Calculated properties

GGA-PBEsol run on Hf6ZrTiPd4 [I4mm] finished: volume = 19 Å³ per atom
HSE12 run on CaAgGa2Ge [I4mm] (remark: doubtful: the k-mesh, or the interpolation on it, may be too coarse) finished: density of states within about 0.2 eV of the Fermi level = 0.187 states/eV per atom